At the DFT-r2SCAN level, O-site vacancy in 2:1 Ga:Zn amorphous oxide (cation atomic ratio) (sample average) (remark: a learned potential made the glass; not checked against measurements; the RPA puts such levels lower in energy) shows an energy of the conduction band minimum relative to the (+2/0) transition level, between each charge state's most favourable site of 0.05 eV.
At the DD-PBE0 level, F on O's site in amorphous InGaZnO4 (cooled at 270 K/ps) (at an O site originally bonded to Ga at 1.88 Å, Ga at 1.91 Å, Zn at 2.09 Å, In at 2.28 Å) (remark: a learned potential made the glass; not checked against measurements; one site in one model; may include the glass's own relaxation; the ion has left its site, so it's more like an interstitial near a neutral vacancy; includes a lasting rearrangement of the glass) shows a transition level (+/−) below Ec of -0.22 eV.
According to HISS, a single Cl-for-O substitution in amorphous-phase Ga₂O₃ (at the position of a host O atom formerly bound to Ga (1.81 Å), Ga (1.89 Å) and Ga (1.90 Å)) (remark: a learned potential made the glass; not checked against measurements; one site in one model; the ion has left its site, so it's more like an interstitial near a neutral vacancy) has a transition level (+/−) below Ec of 0.60 eV.
According to HISS, self-trapped holes (a peroxide at charge +2) in amorphous In-Ga-Zn oxide (In:Ga:Zn = 1:1:4) (on atoms within a few Å of an O site at the top of the valence band, originally bonded to Zn at 1.93 Å, Zn at 1.98 Å, Zn at 2.00 Å, Zn at 2.04 Å) (remark: a learned potential made the glass; not checked against measurements, and a related check on crystals missed; a single hole may be bound too weakly; one site in one model; a lower form of another sort isn't counted) has a double donor level (2+/+) below Ec of 1.88 eV, a donor level (+/0) below Ec of 2.64 eV, a double donor level (2+/+) above Ev of 1.43 eV and a donor level (+/0) above Ev of 0.67 eV.
At the DFT-r2SCAN level, the O₂ interstitial in amorphous In₂O₃ (at a site next to a void, relaxing in charge state 0 to triplet O₂ with one O–In bond of 2.50 Å and the other O not bonded to any metal) (remark: a learned potential made the glass; not checked against measurements, and a related check on crystals missed; one site in one model; in a larger cell the conduction band may take its electrons; includes a lasting rearrangement of the glass) shows a transition level (0/2−) below Ec of 0.52 eV and a double acceptor level (−/2−) below Ec of -0.01 eV.
At the DFT-HSE06 level, O_i in a-In-Ga-O (In:Ga = 2:1) (local structure when q = 0: peroxide unit, one O bound to Ga/In at 1.98/2.26 Å, the other to In/In at 2.22/2.24 Å) (remark: a learned potential made the glass; not checked against measurements, and a related check on crystals missed; the RPA puts such levels lower in energy; one site in one model) shows a transition level (0/2−) below Ec of 0.74 eV.
At the HISS level, O-site Cl in amorphous In-Zn mixed oxide ([In]:[Zn] = 2:1) (on a fourfold-coordinated O site with In (2.11, 2.14, 2.16 Å) and Zn (2.39 Å) neighbors in the pristine host) (remark: a learned potential made the glass; not checked against measurements; one site in one model; includes a lasting rearrangement of the glass) shows a transition level (+/−) below Ec of -0.41 eV.
According to DFT-HSE06, an intact O₂ molecule in the interstitial space of amorphous In–Ga–Zn oxide (In/Ga/Zn = 3/1/2) (at the edge of a void, where it stays an S = 1 O₂ molecule at net charge 0, neither O attached to a metal atom) (remark: a learned potential made the glass; not checked against measurements, and a related check on crystals missed; one site in one model) has a transition level (0/2−) below Ec of 0.03 eV, an acceptor level (0/−) below Ec of 0.28 eV and a double acceptor level (−/2−) below Ec of -0.21 eV.
At the DFT-r2SCAN level, an intact O₂ molecule in the interstitial space of amorphous In–Ga–Zn oxide (In/Ga/Zn = 2/1/3) (at the edge of a void, where it stays an S = 1 O₂ molecule at net charge 0, neither O attached to a metal atom) (remark: a learned potential made the glass; not checked against measurements, and a related check on crystals missed; one site in one model) shows a transition level (0/2−) below Ec of 0.18 eV.
According to HSE06 (relaxed in HSE06), an O vacancy in amorphous In-Ga-Zn oxide (In:Ga:Zn = 2:1:2) (161-atom sample no. 5) (remark: a learned potential made the glass; not checked against measurements; the RPA puts such levels lower in energy; corrected for the glass's own relaxation) has an energy of the conduction band minimum relative to the (+2/0) transition level, between each charge state's most favourable site of -0.30 eV.
At the HSE06 (relaxed in HSE06) level, interstitial O in amorphous Ga-Zn oxide (Ga:Zn = 1:2) (at a site where it rests at charge 0 as a peroxide ion, with O bonded to Ga at 1.90 Å, Zn at 2.08 Å, and O bonded to Zn at 1.92 Å, Zn at 1.98 Å) (remark: a learned potential made the glass; not checked against measurements, and a related check on crystals missed; the RPA puts such levels lower in energy; one site in one model) shows a transition level (0/2−) below Ec of 1.07 eV.
At the DFT-HSE06 level, O_i in a-In-Ga-O (In:Ga = 1:2) (local structure when q = 0: peroxide unit, O–Ga/O–In = 1.95/2.25 Å for one O and 1.97/2.30 Å for the other) (remark: a learned potential made the glass; not checked against measurements, and a related check on crystals missed; the RPA puts such levels lower in energy; one site in one model; includes a lasting rearrangement of the glass) shows a transition level (0/2−) below Ec of 1.21 eV.